Calculated properties

tetragonal PbTiO3 [P4mm], +2.4% biaxial strain in the (001) plane, other dimensions held / GW (G0W0@PBE) / theoretical band gap 3.5 eV
MgHgS2 [P-4m2] / HSEsol / theoretical band gap 2.1 eV
rock-salt lithium iodide / PBE0@PBE / theoretical band gap 6.0 eV; vs expt.: band gap 6.1 eV (NaCl structure)
GaB2N2P [P3m1] / r2SCAN meta-GGA / theoretical band gap 1.0 eV
Be3ZnSe4 [P-43m, cubic] / PBEsol+D3(BJ) / theoretical band gap 2.7 eV
gallium(III) nitride / HSE06 hybrid DFT / theoretical band gap 3.2 eV; vs expt.: band gap 3.4 eV (wurtzite, at Γ)
BeZnS2 [P-4m2, tetragonal], [100] axis strained by -3.6%, remaining dimensions unchanged / HSEsol / theoretical band gap 3.6 eV
VMoC [R3m, rhombohedral] / r2SCAN meta-GGA / theoretical band gap 0.0 eV; vs expt.: VMoC (hexagonal): band gap 0 eV (a metal, no gap)